Computed values

Mn4Ga4AlIn3 in Imm2 was studied in GGA-PBEsol (remark: not the ground state), where its volume equals 17.2 Å³ per atom.

Within TM, Zr3MoRh2 in P-3m1, no. 164 is found to have a density of states within about 0.4 eV of the Fermi level of 0.576 states/eV per atom.

Within GGA-PBEsol, K2S2O5 in P21/m is found to have a calculated smallest direct gap of 3.384 eV.

A neutral palladium-on-bismuth antisite defect (Pd(Bi)) (site 3 of 3) in Sr2Pd3AgBi4 in P-4m2, no. 115 (30-atom host supercell, chemical potentials taken from the elemental phases) was studied in BEEF-vdW (remark: doubtful: it includes the strain energy of another functional's geometry), where its defect formation energy equals 0.82 eV.